Experiment gives InAsO4 (phase not stated) a formation enthalpy of -233.8 kcal/mol (298 K). With r2SCAN+rVV10, we obtain for monoclinic InAsO<sub>4</sub> (indium arsenate) (space group C2/m, monoclinic) a heat of formation of -1.58 eV per atom.
With HSE06, we obtain for monoclinic ZrSnO<sub>3</sub> (space group P2<sub>1</sub>/c, monoclinic) a heat of formation of -2.61 eV per atom.
Calculations on Rb2SrB3CN2 (space group C2) with r2SCAN+rVV10 yield a heat of formation of -0.72 eV per atom.
With r2SCAN, we obtain for rhombohedral Ca<sub>5</sub>Ni<sub>6</sub>Rh<sub>6</sub>Ga<sub>7</sub> (space group R-3m, rhombohedral) a heat of formation of -0.55 eV per atom.
With r2SCAN, we obtain for tetragonal Zn<sub>5</sub>SeS<sub>4</sub> (space group I-4m2, tetragonal) a heat of formation of -0.95 eV per atom.
Calculations on triclinic Cu<sub>15</sub>O<sub>16</sub> (space group P-1, triclinic) with r2SCAN+U+rVV10 yield a heat of formation of -0.75 eV per atom.
With r2SCAN, we obtain for cubic Nb<sub>6</sub>V<sub>2</sub>O<sub>7</sub> (space group Fm-3m, cubic) a heat of formation of -1.71 eV per atom.
With LDA, we obtain for trigonal Ni<sub>3</sub>SiTe<sub>5</sub> (space group P31m, trigonal) a heat of formation of -0.19 eV per atom.